{"formula": "monoclinic RbHoGeS3", "sg": "No. 11", "xc": "r2SCAN+rVV10", "electron effective mass m* [m_0]": 0.51}